LuNi [Pnma]; r2SCAN meta-GGA; magnetic moment 0.00 Bohr magnetons per atom
ordered TeBr0.5Cl0.5 [C2/m]; HSE06+D3; magnetic moment 0.00 Bohr magnetons per atom
Zn2SeIBr [C222]; HSE06+D3; magnetic moment 0.00 Bohr magnetons per atom
ordered Hf0.5Ti0.5N [P63/mmc]; r2SCAN meta-GGA; magnetic moment 0.00 Bohr magnetons per atom
PtS2 [P63mc]; r2SCAN+rVV10; magnetic moment 0.00 Bohr magnetons per atom
ordered K0.5Na0.5Cl [Imma]; r2SCAN+rVV10; magnetic moment 0.00 Bohr magnetons per atom
NbAlB2 [P-6m2]; r2SCAN meta-GGA; magnetic moment 0.00 Bohr magnetons per atom
KBF4 [F-43m]; r2SCAN+rVV10; magnetic moment 0.00 Bohr magnetons per atom
ScNiAsH [P-6m2]; r2SCAN meta-GGA; magnetic moment 0.00 Bohr magnetons per atom
CsNaHg4 [P6/mmm]; r2SCAN meta-GGA; magnetic moment 0.00 Bohr magnetons per atom
Ca2CdWO6 [R3]; r2SCAN meta-GGA; magnetic moment 0.00 Bohr magnetons per atom
TlI-type SnS; rev-vdW-DF2; magnetic moment 0.00 Bohr magnetons per atom